{"formula": "monoclinic CaPbC4N4S4", "sg": "C2", "xc": "SevenNet-l3i5 (machine-learned potential)", "modulus of rigidity (Hill average) [GPa]": 9.59, "Young's modulus E in the Hill approximation [GPa]": 25.33, "Voigt-Reuss-Hill Poisson ratio ν_VRH": 0.321, "vL (polycrystal) [km/s]": 3.487, "speed of sound (shear waves, polycrystal) [km/s]": 1.790, "elastic-constant Debye temperature TD [K]": 223.6}
{"formula": "cubic LiTaIrAl", "sg": "F-43m", "xc": "PET-OMat-S (machine-learned potential)", "modulus of rigidity (Hill average) [GPa]": 98.23, "Young's modulus E in the Hill approximation [GPa]": 249.0, "elastic stiffness constant C11 [GPa]": 262.7, "elastic stiffness constant C12 [GPa]": 136.0, "elastic stiffness constant C44 [GPa]": 131.9, "Voigt-Reuss-Hill Poisson ratio ν_VRH": 0.267}